| crystal | space group | case | functional | remark | result |
|---|---|---|---|---|---|
| tetragonal Ba3Sn2S7 | I4/mmm, #139 | - | optB88-vdW | - | N(E) within ~0.4 eV of EF 0.340 states/eV per atom |
| Ga4P3N | Pm-3m | - | HSE06 | - | N(E) within ~0.4 eV of EF 0.369 states/eV per atom; ω_max(Γ) of the simulation cell 323.7 cm^-1 |
| NbS2 | R-3m | - | GFN1-xTB (tight binding) | - | N(E) within ~0.4 eV of EF 0.905 states/eV per atom |
| tetragonal Cr2Ru5Ir | I4/mmm, #139 | - | r²SCAN | not the ground state; doubtful | N(E) within ~0.4 eV of EF 1.053 states/eV per atom |
| Mg3Zn3GeSe8 | C2/m | - | GGA-PBEsol | - | N(E) within ~0.4 eV of EF 0.292 states/eV per atom |
| monoclinic SrNbO2 | C2/m, #12 | in the SrVO2 lattice | PBEsol+U | - | N(E) within ~0.4 eV of EF 0.484 states/eV per atom |
| monoclinic Ti3NbB4 | Cm, #8 | - | r²SCAN | - | N(E) within ~0.4 eV of EF 0.432 states/eV per atom; ω_max(Γ) of the simulation cell 730.5 cm^-1; NbB–TiB mixing energy (Cmcm endmembers as reference) -6.625 meV per atom |
| orthorhombic HfPd2 | Fmmm, #69 | - | HSE06 | - | N(E) within ~0.4 eV of EF 0.432 states/eV per atom |
| tetragonal Nb2IrPt5 | I4/mmm, #139 | - | AM05 | - | N(E) within ~0.4 eV of EF 0.930 states/eV per atom; NbIr3–NbPt3 mixing energy (Pm-3m endmembers as reference) -9.337 meV per atom |
| AlB2-type YB2 | P6/mmm | - | r2SCAN+rVV10 | - | N(E) within ~0.4 eV of EF 0.295 states/eV per atom |
| Ca3YPt4Cd2 | C2 | - | mTASK | - | N(E) within ~0.4 eV of EF 0.371 states/eV per atom |
| TaB2F8 | C2/m | - | rVV10 | doubtful: a missing or small moment may come from starting with too little spin, or none | N(E) within ~0.4 eV of EF 0.594 states/eV per atom |
| tetragonal Nb4CuIn | I422, #97 | - | AM05 | - | N(E) within ~0.4 eV of EF 0.925 states/eV per atom |
| CoS | P4/nmm | - | rVV10 | - | N(E) within ~0.4 eV of EF 0.884 states/eV per atom; spin polarization near the Fermi level 23.94 %; ω_max(Γ) of the simulation cell 359.5 cm^-1; highest spin moment of any atom 0.432 Bohr magnetons |
| rhombohedral NbW3S8 | R-3m, #166 | - | r2SCAN+D3(BJ) | - | N(E) within ~0.4 eV of EF 0.370 states/eV per atom; ω_max(Γ) of the simulation cell 401.6 cm^-1 |
| tetragonal FeIr4 | I4/m, #87 | - | SOGGA | not the ground state | N(E) within ~0.4 eV of EF 1.020 states/eV per atom; spin polarization near the Fermi level 2.70 %; highest spin moment of any atom 2.336 Bohr magnetons |
| trigonal CrZrAs2 | P-3m1, #164 | - | optPBE-vdW | - | N(E) within ~0.4 eV of EF 0.516 states/eV per atom; highest spin moment of any atom 2.767 Bohr magnetons |
| monoclinic BaSrO8 | C2, #5 | - | LDA | - | N(E) within ~0.4 eV of EF 0.962 states/eV per atom; BaO4–SrO4 mixing energy (C2/c endmembers as reference) 9.333 meV per atom |
| triclinic YZr4O9 | P1, #1 | external pressure of 10 GPa | HSE06 | - | N(E) within ~0.4 eV of EF 0.172 states/eV per atom |
| monoclinic Ga4Al2SbAs5 | C2, #5 | - | HSE06 | - | N(E) within ~0.4 eV of EF 0.284 states/eV per atom |
| triclinic IrGeTe4 | P-1, #2 | - | HSE06 | - | N(E) within ~0.4 eV of EF 0.358 states/eV per atom |
| LaLuScCd3 | I4/mmm | on the lattice of LaLuScAg3 | GGA-PBEsol | - | N(E) within ~0.4 eV of EF 0.946 states/eV per atom |
| orthorhombic HfAgGa | Amm2, #38 | - | r2SCAN+SOC | - | N(E) within ~0.4 eV of EF 0.490 states/eV per atom |
| tetragonal BaMnFeP2 | I-4m2, #119 | - | r2SCAN+rVV10 | doubtful: the cells may be in different spin or electronic states, so their differences needn't come from the stated change | N(E) within ~0.4 eV of EF 0.670 states/eV per atom |